Computed values

compound; symmetry; case; functional; remark; result
BaSbH; R3m, No. 160; -; DFT-PBEsol; -; "shear modulus (Hill average) 14.00 GPa; Young's modulus (Hill average) 35.79 GPa; elastic constant C11 49.79 GPa; elastic constant C12 15.54 GPa; elastic constant C13 19.81 GPa"
LaHBrI; R3m, No. 160; under an applied pressure of 1.5 GPa; r²SCAN+D3(BJ); -; lowest optical phonon at the zone centre (negative if imaginary) 86.37 cm⁻¹
TiV2S3Se3; P3m1; -; rVV10; -; volume 20.0 Å³/atom
KNaBa2Br6; R3; -; DFT (LDA); -; mean electron effective mass 0.34 m_e
VTaGe4; C2/m, No. 12; under an applied pressure of 5 GPa; DFT-r2SCAN; without LO-TO splitting; highest zone-center phonon frequency 267 cm-1
Fe3InSn2; P6/mmm; -; HSE12s; "not the ground state; doubtful"; volume 20.1 Å³/atom
Zn2Ge2P2SbAs; P1; +2.4% biaxial strain in the (001) plane, other dimensions held; DFT-HSE06; -; "mean distance to the nearest neighbour 2.433 Å; shortest distance from Zn to its first shell of neighbours 2.413 Å; longest distance from Zn to its first shell of neighbours 2.664 Å"
MgPb2SnTe4; P2/m, No. 10; -; DFT-r2SCAN; -; volume 32.1 Å³/atom